Computed values

According to r²SCAN, intermetallic Y<sub>2</sub>RhIrAl (Imm2) has an Ir NQCC (absolute value) of 702 MHz and a highest Ir NQR frequency of 379 MHz.
At the r²SCAN level, Cr2Pd6Au (Fmmm) shows an Au NQCC (absolute value) of 116 MHz and a highest Au NQR frequency of 58.4 MHz.
According to r²SCAN, SrAuGa3 (I4mm) has an Au NQCC (absolute value) of 122 MHz and a highest Au NQR frequency of 60.9 MHz.
According to r²SCAN+rVV10, intermetallic Ba<sub>2</sub>NiGa (R3m) has a Ga NQCC (absolute value) of 26.0 MHz and a highest Ga NQR frequency of 13.2 MHz.
At the r²SCAN+U level, Hg2MoF5 (C2/m) shows a Mo NQCC (absolute value) of 1.42 MHz and a highest Mo NQR frequency of 0.398 MHz.
At the r²SCAN level, intermetallic ScIrGa<sub>2</sub> (Cmcm) shows an Ir NQCC (absolute value) of 251 MHz and a highest Ir NQR frequency of 128 MHz.
According to r²SCAN, intermetallic Ir<sub>2</sub>TaAl (P4/mmm) has a Ta NQCC (absolute value) of 131 MHz and a highest Ta NQR frequency of 28.1 MHz.
At the r²SCAN level, K2IrO4 (C2/m) shows an Ir NQCC (absolute value) of 469 MHz and a highest Ir NQR frequency of 236 MHz.